Simulation summary

r2SCAN predicts that a neutral copper-site vacancy (13-fold site) in HfTi<sub>3</sub>Cu<sub>2</sub> in P4mm (simulation box of 24 atoms) has an electronic density of states near the Fermi level (within about 0.4 eV) of 0.701 states/eV per atom.
PBEsol predicts that a slab model of the (100) surface of ZrCoBC (~10 Å thick, indexed on the ordered crystal's axes, outermost Co replaced by Pt) has a work function Φ of 4.63 eV.
r2SCAN predicts that a (100)-oriented surface of TiWSi in Pnma (t<sub>film</sub> = 10.0 Å) has a surface energy of 3.26 J m⁻².
PET-OMat-S (machine-learned potential) gives neutral hydrogen at an interstitial site in TaNbMoAl<sub>9</sub> in Fmm2 (relative to the pure elements, supercell of 36 atoms) a defect formation enthalpy ΔH<sub>f</sub> of 1.02 eV.
r²SCAN+rVV10 gives the (100) surface of KMoPO5Cl in P4/nmm (6.4 Å film) a largest on-site spin moment of 0.487 μ_B.
optB88-vdW predicts that Na4FeO3 in Cc has a largest on-site spin moment of 3.283 μ_B.
PBEsol predicts that a neutral Cd-on-Te antisite (next to 1 Cd and 3 Mg) in Mg2Cd3Se3Te2 in Cm (30-atom cell) (remark: doubtful: the moment doesn't fit the electron count, so bands are partly filled on this k-mesh) has a theoretical energy of the lowest unoccupied state relative to the highest occupied state of 0.000 eV.
LDA predicts that a neutral gallium-site vacancy (site 2 of 5) in Ga<sub>5</sub>N<sub>4</sub>P in R3m (simulation box of 30 atoms) has an electronic density of states near the Fermi level (within about 0.4 eV) of 0.267 states/eV per atom.
HSE06 gives Zn<sub>2</sub>SiF<sub>8</sub> in C2/m an average volume per atom of 11.1 Å^3/atom.
r²SCAN+rVV10 gives a (101)-oriented surface of NiAuIn<sub>4</sub> in P4/mmm (t<sub>film</sub> = 7.3 Å) a surface energy of 0.99 J m⁻².
PBEsol gives a (10-10)-oriented surface of Y<sub>3</sub>NiSn<sub>5</sub> in P-62m (t<sub>film</sub> = 13.3 Å) a work function Φ of 3.35 eV.
PBEsol gives cadmium at the calcium position in Ca<sub>2</sub>Pd<sub>6</sub>As<sub>3</sub> in P31m (1 in every 6 substituted) a substitution energy of 2.65 eV.
PBEsol+U gives a neutral aluminum interstitial in TlMnAlF<sub>6</sub> in P312 (simulation box of 27 atoms) a total spin moment per cell of 16 μ_B and a largest on-site spin moment of 5.163 μ_B.
PBEsol+SOC predicts that U3Ga5 in Cmmm has an electronic density of states near the Fermi level (within about 0.4 eV) of 1.561 states/eV per atom.
r²SCAN+rVV10 gives neutral hydrogen at an interstitial site in WC-type ZrSe (simulation box of 54 atoms) an electronic density of states near the Fermi level (within about 0.4 eV) of 0.191 states/eV per atom.
PET-OMat-S (machine-learned potential) predicts that In<sub>2</sub>Ga<sub>3</sub>Al<sub>2</sub>P<sub>7</sub> in R3m has a VRH shear modulus G of 41.43 GPa, an E<sub>Hill</sub> of 104.2 GPa, a C<sub>11</sub> of 132.1 GPa, a C<sub>12</sub> of 43.17 GPa, a C<sub>13</sub> of 36.30 GPa and a C<sub>33</sub> of 149.1 GPa.